Calculated properties

We ran harmonic transition-state theory on RPBE//rev-vdW-DF2 on the decomposition of surface-bound MoO2F2 to surface-bound MoOF2 and oxygen adatom on Mo(111) and found that its decadic logarithm of the forward rate coefficient in s⁻¹ at 200 °C is 6.8, its decadic logarithm of the forward rate coefficient in s⁻¹ at 300 °C is 8.0, its decadic logarithm of the forward rate coefficient in s⁻¹ at 400 °C is 8.8, its log₁₀(k_−1/s⁻¹), reverse step, per site with θ = 1 for each reacting adsorbate, T = 300 °C is 7.5 and its base-10 logarithm of the reactive sticking coefficient at 300 °C is 0.0.
When the decomposition of surface-bound BH3 to surface-bound BH2 and hydrogen adatom on Ru(10-15) is calculated with harmonic transition-state theory on RPBE//rev-vdW-DF2, the decadic logarithm of the forward rate coefficient in s⁻¹ at 200 °C is 12.9, the decadic logarithm of the forward rate coefficient in s⁻¹ at 300 °C is 12.9, the decadic logarithm of the forward rate coefficient in s⁻¹ at 400 °C is 13.0, the log₁₀(k_−1/s⁻¹), reverse step, per site with θ = 1 for each reacting adsorbate, T = 300 °C is 8.2 and the base-10 logarithm of the reactive sticking coefficient at 300 °C is 0.0.
We ran harmonic transition-state theory on rev-vdW-DF2 on the reaction cyclo[C(CHCH2)CHCHCHCH]* → cyclo[C(CHCH)CHCHCHCH]* + H* on Rh(211) (remark: this method missed its lab check on barriers) and found that its decadic logarithm of the forward rate coefficient in s⁻¹ at 200 °C is 6.3, its decadic logarithm of the forward rate coefficient in s⁻¹ at 300 °C is 7.5, its decadic logarithm of the forward rate coefficient in s⁻¹ at 400 °C is 8.3 and its log₁₀(k_−1/s⁻¹), reverse step, per site with θ = 1 for each reacting adsorbate, T = 300 °C is 8.6.
We ran harmonic transition-state theory on r²SCAN+rVV10//rev-vdW-DF2 on I loss from SiBrI2* to give SiBrI* and I* on the Si-terminated (10-11) facet of hexagonal-phase MoSi2 (remark: the same calculation in rev-vdW-DF2 missed its lab check on barriers; the surface itself rearranges) and found that its decadic logarithm of the forward rate coefficient in s⁻¹ at 200 °C is 11.5, its decadic logarithm of the forward rate coefficient in s⁻¹ at 300 °C is 11.8, its decadic logarithm of the forward rate coefficient in s⁻¹ at 400 °C is 11.9 and its log₁₀(k_−1/s⁻¹), reverse step, per site with θ = 1 for each reacting adsorbate, T = 300 °C is 3.0.
We ran harmonic transition-state theory on rev-vdW-DF2 on *CHNH → *CNH + *H on the Co/Si-terminated CoSi(100) facet (remark: this method missed its lab check on barriers) and found that its decadic logarithm of the forward rate coefficient in s⁻¹ at 200 °C is 6.1, its decadic logarithm of the forward rate coefficient in s⁻¹ at 300 °C is 7.6, its decadic logarithm of the forward rate coefficient in s⁻¹ at 400 °C is 8.7 and its log₁₀(k_−1/s⁻¹), reverse step, per site with θ = 1 for each reacting adsorbate, T = 300 °C is 6.8.
When the reaction CuCl* → Cu* + Cl* on Al-terminated θ-CuAl2(001) precovered with 4.1 CH3 per nm² (1.46 nm² of surface per periodic cell) is calculated with harmonic transition-state theory on optB88-vdW//rev-vdW-DF2 (remark: the same calculation in rev-vdW-DF2 missed its lab check on clean surfaces' barriers; the surface itself rearranges; an adsorbed state may be short-lived; it may split as it lands; no saddle, as the path falls straight to the products), the decadic logarithm of the forward rate coefficient in s⁻¹ at 200 °C is 12.7, the decadic logarithm of the forward rate coefficient in s⁻¹ at 300 °C is 12.6 and the decadic logarithm of the forward rate coefficient in s⁻¹ at 400 °C is 12.6.
When the reaction CFO* → CO* + F* on Ir(111) is calculated with harmonic transition-state theory on rev-vdW-DF2 (remark: this method missed its lab check on barriers), the decadic logarithm of the forward rate coefficient in s⁻¹ at 200 °C is 10.3, the decadic logarithm of the forward rate coefficient in s⁻¹ at 300 °C is 10.9, the decadic logarithm of the forward rate coefficient in s⁻¹ at 400 °C is 11.3 and the log₁₀(k_−1/s⁻¹), reverse step, per site with θ = 1 for each reacting adsorbate, T = 300 °C is 3.9.
We ran harmonic transition-state theory on rev-vdW-DF2 on the elementary step MoO2(NH)Br* → MoO2Br* + NH* on the Mo/N termination of β-Mo2N(001) (remark: this method missed its lab check on barriers; the program warned about an electronic state) and found that its decadic logarithm of the forward rate coefficient in s⁻¹ at 200 °C is 1.7, its decadic logarithm of the forward rate coefficient in s⁻¹ at 300 °C is 3.8 and its decadic logarithm of the forward rate coefficient in s⁻¹ at 400 °C is 5.3.
When AlH3F(a) → AlH2F(a) + H(a) on the Al-terminated (110) face of Al3Ta is calculated with harmonic transition-state theory on optB88-vdW//rev-vdW-DF2 (remark: the same calculation in rev-vdW-DF2 missed its lab check on barriers; only an estimate, as no saddle converged), the decadic logarithm of the forward rate coefficient in s⁻¹ at 200 °C is 12.9, the decadic logarithm of the forward rate coefficient in s⁻¹ at 300 °C is 13.1, the decadic logarithm of the forward rate coefficient in s⁻¹ at 400 °C is 13.1 and the log₁₀(k_−1/s⁻¹), reverse step, per site with θ = 1 for each reacting adsorbate, T = 300 °C is 13.0.